DFT results

| Compound | Case | Theory | Remark | Result |
|---|---|---|---|---|
| hydroxylated (101) surface of α-cristobalite SiO2, 4.9 OH nm⁻², all single silanols | reaction O-SiMe3* + MgCp2 → O-Mg(C5H5)* + Si(C5H5)Me3 (inhibitor's displacement; following O-H* + SiMe3(NMe2) → O-SiMe3* + HNMe2; the grafted Si is bonded to one O of the surface), 1.63 nm² cell | HSE06-D3(BJ)//r2SCAN+rVV10 | not checked against measurements | ΔE_ads before reaction (negative if bound) -0.91 eV; net reaction energy including product desorption, from separated reactants to separated products 0.56 eV; reaction energy from separated reactants to separated products, best site found 0.46 eV; reaction energy excluding product desorption (separated reactants to adsorbed products) -0.34 eV; energy required to desorb the gaseous product 0.89 eV |
| (111) surface of silicon with one H atop every top-layer Si atom | etch step (*Si)GeH2(OH) + HF(g) → *SiH + GeH2F(OH)(g) (HF breaking the last Ge-Si back bond), 1.15 nm² cell | ωB97M-V//r2SCAN+rVV10 with a CCSD(T) cluster correction | not checked against measurements | adsorption energy of the reactant in the initial state, negative when bound -0.49 eV; reaction energy ΔE = E(separated products) − E(separated reactants) -0.21 eV; E(adsorbed products) − E(separated reactants) -0.43 eV; E_des(product) 0.22 eV |
| otherwise H-covered Si(001)-2×1 | reaction SiCl4(g) → SiCl3* + Cl* (dissociative adsorption) at the two atoms of one dimer (bare Ge and bare Ge), 2.36 nm² cell | rev-vdW-DF2//r2SCAN+rVV10 | not checked against measurements | ΔE_ads before reaction (negative if bound) -0.42 eV; product energy referenced to the separated reactants -1.62 eV |
| bare Ge(111), with adatoms and rest atoms (2×2) | etch step NF3(g) → F (on 1 Ge) + NF2 (near the surface, with no covalent bond to it) (NF3 breaking its N-F bond), 1.66 nm² cell | r2SCAN+rVV10 | not checked against measurements | adsorption energy of the reactant in the initial state, negative when bound -0.23 eV |